With r2SCAN, we obtain for the (01-12) surface of CoSc(BO3)2 [R-3] (no spin) a surface energy of 1.39 J/m².
Calculations on BaZr2Ti4O13 [No. 12] with r²SCANh yield a computed least direct gap of 4.06 eV, a computed band gap with spin-orbit coupling of 4.03 eV, a density of 4.31 g/cm³ and an energy above competing phases of 209 meV/atom.